Calculations on a (001)-oriented monoclinic copper(II) fluoride surface (space group P2<sub>1</sub>/c, monoclinic) (11.7 Å film) with PBE yield an E<sub>surf</sub> of 0.53 J m⁻².
With PBEsol, we obtain for Zr3Ta2C5 (space group C2/m) a density of electronic states g(E) within roughly 0.4 eV on either side of the Fermi level of 0.278 states/eV per atom.